Simulation summary

| crystal | symmetry | functional | remark | electron band mass [m_0] |
|---|---|---|---|---|
| Cl2FRb | P4/mmm | PBEsol | - | 0.47 |
| Cd2MgTe4Zn | R3m | GAM | - | 0.08 |
| Cl3PZn3 | Pm | WC | - | 0.28 |
| Al3GaP2Sb2 | Pm | TM | doubtful | 0.39 |